Computed values

crystal & theory & highest zone-centre vibration of the computed cell [cm⁻¹] \\
\hline
NaCl-type cesium chloride & PBE & 98.98 \\